DFT results

Calculations on Va_P^0 (next to 3 B and 1 Ga) in Al2BGa2P5 (space group Cm, #8) (30-atom supercell, referenced to the pure elements) with DFT-PBE yield an energy of formation of 2.4 eV.
With LAK, we obtain for Si5C (space group I-4m2) a density of states N(E) averaged over approximately EF ± 0.4 eV of 0.025 states/eV per atom.